Simulation summary

We ran HSE06 on S$_{Se}^{0}$ in Rb$_{4}$SSe (No. 123) (periodic cell with 48 atoms) and found that its average outward displacement of the defect's nearest neighbors is -0.067 Å and its max. displacement of host atoms is 0.067 Å.